{"compound": "hydrogen-terminated Si0.5Ge0.5 (100) in the 2×1 reconstruction with singly capped dimer atoms", "system": "recoil ejection of Si from the surface, kick along the outward normal to the Si atom, which has 3 Si-Ge and 1 Si-Si bonds to the surface and lies 2.69 Å below the highest atom, 1.22 nm² cell at 0 K, one trajectory after a recoil of 11.6 eV", "method": "r²SCAN molecular dynamics", "Si kinetic energy perpendicular to the surface at 6.16 fs [eV]": 10.09, "Si kinetic energy perpendicular to the surface at 13.05 fs [eV]": 7.50, "Si kinetic energy perpendicular to the surface at 19.52 fs [eV]": 6.19, "Si kinetic energy perpendicular to the surface at 27.62 fs [eV]": 5.46, "Si kinetic energy perpendicular to the surface at 36.2 fs [eV]": 4.86, "Si kinetic energy perpendicular to the surface at 45.46 fs [eV]": 3.95}
{"compound": "F/Si(111) with one F atop every surface Si atom", "system": "recoil ejection of Si from the surface, one trajectory following a 13.01 eV push of Si directly away from the surface along its normal, 4 Si-Si bonds holding it, 2.36 Å beneath the uppermost atom, 1.15 nm² cell at 0 K", "method": "r²SCAN molecular dynamics", "Si kinetic energy perpendicular to the surface at 54.51 fs [eV]": 2.47, "Si kinetic energy perpendicular to the surface at 66.34 fs [eV]": 1.63, "Si kinetic energy perpendicular to the surface at 84.5 fs [eV]": 0.81, "Si kinetic energy perpendicular to the surface at 110.65 fs [eV]": 0.30}